Calculated properties

With one-shot HSE06 on r2SCAN+rVV10 orbitals and geometries, we obtain for an isolated slab with 6 metal-atom layers built from bulk antipolar Pbca HfO2 in the (100) orientation (indices based on a 10.0 × 5.2 × 5.0 Å unit cell, 1×2 in-plane supercell, no adsorbates) (remark: not checked against measurements; the k-mesh can miss a band edge) a mean ionization potential (IP) of the top and bottom surfaces of 8.19 eV, an electron affinity averaged over both surfaces of 2.69 eV and a calculated energy band gap (counting any surface states) of 5.50 eV.

With one-shot HSE06 on r2SCAN+rVV10 orbitals and geometries, we obtain for a freestanding (111)-oriented ZrO2 thin film 5 cation layers thick, cut from the ferroelectric orthorhombic Pca2_1 phase (polar c axis, 1 O²⁻ moved from the negative face to the positive face per 1×2 surface supercell of 92 Å²) (remark: not checked against measurements; the k-mesh can miss a band edge) a surface ionization energy at the positive end of the polarization of 7.80 eV, an ionization potential of the negatively polarized surface of 7.52 eV, a χ (P⁺ surface) of 2.65 eV, an E_vac − E_CBM at the negative polar face of 2.36 eV and a calculated energy band gap (counting any surface states) of 5.15 eV.

Calculations on a freestanding (010)-oriented Hf0.5Zr0.5O2 thin film 8 cation layers thick, cut from the ferroelectric orthorhombic Pca2_1 phase (P ∥ c, alternating Hf/Zr planes, unpassivated) with one-shot HSE06 on r2SCAN+rVV10 orbitals and geometries (remark: not checked against measurements; the k-mesh can miss a band edge) yield a mean ionization potential (IP) of the top and bottom surfaces of 8.14 eV, an electron affinity averaged over both surfaces of 2.79 eV and a calculated energy band gap (counting any surface states) of 5.35 eV.